DFT results

At the rev-vdW-DF2 level, the band of the bend of OH bonded to Si (mixed with the Si-O stretch of OH bonded to Si; motion of the slab's own bonds; 2 modes per cell) at the reacting site before the step O-H* + HfI4 → O-HfI3* + HI on (101)-oriented alpha-cristobalite SiO2 with 4.9 Q3 Si-OH surface sites per nm² (simulation cell of 1.6 nm²) (remark: such values missed their lab check in r2SCAN+rVV10) shows a mean harmonic wavenumber weighted by IR intensity of 977 cm-1.